DFT results

formula  symmetry  case  lab value  method  remark  VBM depth below vacuum [eV]
hafnium oxide  Pbca  (001) facet, film thickness 10.1 Å  -  vdW-DF-cx  -  7.14
BaSbCl  Cc  (010) facet, film thickness 5.3 Å  -  GGA-PBE  doubtful: the cells may differ in a second way, such as a distortion that only some of them made, so their differences needn't come from the stated change  4.04
monoclinic Ga2S3  Cc  (010) surface, 6.6 Å film  -  HSE06@PBE  -  6.82
Ge5Si  Imm2  (100) surface, 8.0 Å film, hydrogen-capped  -  GGA-PBEsol  -  4.46
wurtzite zinc sulfide  P63mc  (10-10) facet, film thickness 6.6 Å  ZnS (phase not stated): ionisation energy = 7.5 eV  LDA  -  5.96
YInN2  R-3m  (11-20) facet, film thickness 6.9 Å  -  GGA-PBE  -  3.76
Ge2BiSbTe5  Cm  (010) facet, film thickness 6.2 Å  -  GGA-PBE  -  4.61
Si2Ge2H  -  two-dimensional (2D) nanosheet, outermost H replaced by Cl  -  GGA-PBEsol  -  5.58
MgZn2O3  Imm2  (010) facet, film thickness 9.8 Å  -  GGA-PBE  -  6.12
magnesium oxide  -  (110) facet, film thickness 9.0 Å  MgO (Fm-3m): ionisation energy = 6.7 eV (MIES)  LDA  -  4.61
ordered Ca0.5Ba0.5S  R-3m  (11-20) facet, film thickness 4.2 Å  -  GGA-PBEsol  -  4.47
ScCu3In2O6  C2/m  (010) facet, film thickness 4.9 Å  -  r2SCAN+rVV10  -  4.56
t-lanthanum niobate  -  (001) facet, film thickness 5.9 Å  -  r²SCAN  -  7.05
LiBiCl2Br2  Cmmm  two-dimensional (2D) nanosheet, 5-layer stack  -  PBE0@PBE  -  7.74
Ta2AsP  Imm2  (010) surface, 3.4 Å film  -  PW91  -  4.82
Rb2PdC2  P-3m1  (11-20) surface, 10.7 Å film  -  LDA  -  2.65